DFT results

DFT (r2SCAN) gives Ca2Mg(BO3)2 [C2/m] a mass density of 3.24 g/cm³.
r2SCAN+U gives MgCrO3 [Pnma] a ⟨q_Bader⟩(Mg) of 1.77 e, a ⟨q_Bader⟩(Cr) of 2.07 e and a ⟨q_Bader⟩(O) of -1.28 e.